bare Rh(111) slab, surface Rh atom (bonded to 9 Rh, and to Ga of the adsorbate; level with the adsorbate-free surface's top heavy atom; one of 2 alike) beside reacted GaMe3 (split into CH3Ga (on Rh) and 2 × CH3 (on Rh)), adsorbed at an areal density of 1.01/nm² by r²SCAN on r²SCAN+rVV10 geometries (remark: other products may be lower) -> Rh Bader charge (ground state) -0.20 e, net Bader charge of the core-ionized rhodium atom, core-hole charge included -0.29 e, spread of the Rh 3d5/2 initial-state shifts across like atoms (highest minus lowest) 0.09 eV